DFT results

r2SCAN meta-GGA predicts that Ba2MgGe2O7 [P-421m] has a refractive index for light polarized perpendicular to the c axis of 1.715 and an index of refraction for c-polarized light of 1.754.
r2SCAN meta-GGA gives Na₃Ca₃GaP₄ [P6₃mc] a refractive index for light polarized perpendicular to the c axis of 2.546 and an index of refraction for c-polarized light of 2.673.
r2SCAN meta-GGA gives Ti₂NiRuSb₂ [I4̄2d] a refractive index for light polarized perpendicular to the c axis of 4.435 and an index of refraction for c-polarized light of 4.454.
r2SCAN and r2SCAN+U predicts that Mg₂Mo₃O₈ [P6₃mc] has a refractive index for light polarized perpendicular to the c axis of 2.986 and an index of refraction for c-polarized light of 1.885.
r2SCAN and r2SCAN+rVV10 gives Sr₂MgAsP [Cmc2₁] a refractive index for polarisation parallel to the a-axis of 2.682, a n (E ∥ b) of 2.639 and an index of refraction for c-polarized light of 2.703.
r2SCAN meta-GGA predicts that ZnSe [R3m] has a refractive index for light polarized perpendicular to the c axis of 2.511 and an index of refraction for c-polarized light of 2.526. In experiments on ZnSe (F-43m), the refractive index is 2.44 (in the infrared). In experiments on ZnSe (cubic, F-43m), the refractive index is 2.6 (single crystal, at 633 nm).
r2SCAN and r2SCAN+rVV10 predicts that CsSmGeS₄ [P2₁2₁2₁] has a refractive index for polarisation parallel to the a-axis of 2.215, a n (E ∥ b) of 2.171 and an index of refraction for c-polarized light of 1.975.
r2SCAN meta-GGA predicts that Ba₂CaBi₂ [Cmc2₁] has a refractive index for polarisation parallel to the a-axis of 2.939, a n (E ∥ b) of 2.874 and an index of refraction for c-polarized light of 2.916.
r2SCAN and r2SCAN+rVV10 gives Al2GeTe4 [I-4] a refractive index for light polarized perpendicular to the c axis of 3.144 and an index of refraction for c-polarized light of 2.838.
r2SCAN meta-GGA gives orthorhombic La₂Ti₂O₇ [Cmc2₁] a refractive index for polarisation parallel to the a-axis of 2.317, a n (E ∥ b) of 2.216 and an index of refraction for c-polarized light of 2.274.
r2SCAN meta-GGA predicts that Cd₂ZnSe₃ [Imm2] has a refractive index for polarisation parallel to the a-axis of 2.547, a n (E ∥ b) of 2.558 and an index of refraction for c-polarized light of 2.556.
r2SCAN meta-GGA predicts that Cu3VTe3Se [R3m] has a refractive index for light polarized perpendicular to the c axis of 3.124 and an index of refraction for c-polarized light of 3.032.
r2SCAN meta-GGA predicts that Be₂(BO₃)(OH)·H₂O [P1] has a RI for light linearly polarised in the direction θ = 4° (from z), φ = −84° (from x) of 1.486, a RI for light linearly polarised in the direction θ = 86° (from z), φ = 89° (from x) of 1.573 and a refractive index for polarisation parallel to the a-axis of 1.604. Measurements on Be2(BO3)(OH)(H2O) (berborite) find a refractive index of 1.58 (at 589 nm, in the basal plane).
r2SCAN meta-GGA gives ordered Cd₀.₂₅Zn₀.₇₅Se [P4̄m2] a refractive index for light polarized perpendicular to the c axis of 2.537 and an index of refraction for c-polarized light of 2.547.
r2SCAN and r2SCAN+rVV10 predicts that defect chalcopyrite HgGa₂Se₄ [I4̄] has a refractive index for light polarized perpendicular to the c axis of 2.777 and an index of refraction for c-polarized light of 2.716.
r2SCAN meta-GGA gives SnSbBS₄ [P2₁] an index of refraction for c-polarized light of 2.453, a RI for light linearly polarised in the direction θ = 73° (from z), φ = 0° (from x) of 2.539 and a n (E ∥ b) of 3.016.
r2SCAN meta-GGA predicts that YAgCr₂O₈ [I4̄] has a refractive index for light polarized perpendicular to the c axis of 2.418 and an index of refraction for c-polarized light of 2.323.
r2SCAN meta-GGA gives Ag2ZnSiSe4 [I-4] a refractive index for light polarized perpendicular to the c axis of 2.677 and an index of refraction for c-polarized light of 2.617.
r2SCAN meta-GGA gives Y(HCO₂)₃ [R3m] a refractive index for light polarized perpendicular to the c axis of 1.724 and an index of refraction for c-polarized light of 1.712.
r2SCAN meta-GGA predicts that Ag2BeSiTe4 [I-4] has a refractive index for light polarized perpendicular to the c axis of 3.022 and an index of refraction for c-polarized light of 2.991.
r2SCAN meta-GGA predicts that Mg₂GaPN₄ [Pmn2₁] has a refractive index for polarisation parallel to the a-axis of 2.146, a n (E ∥ b) of 2.026 and an index of refraction for c-polarized light of 2.090.
r2SCAN meta-GGA predicts that ZnZrNb₂O₈ [P2] has a n (E ∥ b) of 2.186, a RI for light linearly polarised in the direction θ = 54° (from z), φ = 180° (from x) of 2.273 and a RI for light linearly polarised in the direction θ = 36° (from z), φ = 0° (from x) of 2.332.
r2SCAN meta-GGA predicts that AgAlGeSe₄ [I4̄] has a refractive index for light polarized perpendicular to the c axis of 2.673 and an index of refraction for c-polarized light of 2.654.
r2SCAN and r2SCAN+rVV10 gives Zn(IO3)(OH) [Cc] a RI for light linearly polarised in the direction θ = 22° (from z), φ = 180° (from x) of 1.781, a n (E ∥ b) of 1.827 and a RI for light linearly polarised in the direction θ = 68° (from z), φ = 0° (from x) of 1.872.